1. substitutional Co on Mo sites at the (114)[11̄0] symmetric tilt grain boundary of C11b-MoSi₂, most stable site, one solute atom per 0.81 nm²: DFT (r2SCAN) distance from the Co solute to the nearest Si atom 2.29 Å, distance from the Co solute to the nearest Mo atom 2.99 Å, Bader charge of the cobalt solute -0.48 e, Hirshfeld magnetic moment on the Co solute atom 0.00 Bohr magnetons, Voronoi atomic volume of segregated Co 12.8 Å³